tetragonal Al₂PSb (No. 115), uniaxial strain ε = +2.4% along [100] by PET-OMat-S (machine-learned potential) => lowest zone-center optical phonon frequency (negative if imaginary) 96.89 cm-1
tetragonal RuNi₆Al (No. 123) by SevenNet-0 (machine-learned potential) => lowest zone-center optical phonon frequency (negative if imaginary) 127.8 cm-1
tetragonal NaSb (No. 123), (001) in-plane biaxial strain of -1% by PET-OMat-S (machine-learned potential) => lowest zone-center optical phonon frequency (negative if imaginary) 105.8 cm-1
rhombohedral Cs₂FBr (No. 166) by PET-MAD-S 1.6 (machine-learned potential) => lowest zone-center optical phonon frequency (negative if imaginary) 49.88 cm-1
Mn2CoPt (P4/mmm) by SevenNet-l3i5 (machine-learned potential) => lowest zone-center optical phonon frequency (negative if imaginary) 139.2 cm-1
zinc blende AlAs, uniaxial strain ε = +1.5% along [001] by PBE+D3(BJ) => lowest zone-center optical phonon frequency (negative if imaginary) 356.3 cm-1, mean high-frequency relative permittivity 9.363; vs experimental value: unstrained AlAs (zincblende, F-43m): electronic permittivity = 8.16
trigonal GaAl₃N₄ (No. 156), uniaxial strain ε = +0.8% along [0001] by GGA-PBEsol => lowest zone-center optical phonon frequency (negative if imaginary) 129.5 cm-1, mean high-frequency relative permittivity 4.854, polarization-averaged long-wavelength refractive index 2.203, extraordinary minus ordinary refractive index 0.050
wurtzite MgTe by GGA-PBEsol => lowest zone-center optical phonon frequency (negative if imaginary) 36.35 cm-1, mean high-frequency relative permittivity 5.574, polarization-averaged long-wavelength refractive index 2.361, extraordinary minus ordinary refractive index 0.027
NiPb2 (Pnnm) by PET-OMat-S (machine-learned potential) => lowest zone-center optical phonon frequency (negative if imaginary) 35.82 cm-1
SnZn3Te4 (P4/mmm) by PET-OMat-S (machine-learned potential) => lowest zone-center optical phonon frequency (negative if imaginary) -62.95 cm-1
MoP (P-6m2), at 10 GPa by PET-MAD-S 1.6 (machine-learned potential) => lowest zone-center optical phonon frequency (negative if imaginary) 376.8 cm-1
monoclinic AuScCl₄ (No. 12), at 1.5 GPa by PET-MAD-S 1.6+D3(BJ) (machine-learned potential) => lowest zone-center optical phonon frequency (negative if imaginary) -91.27 cm-1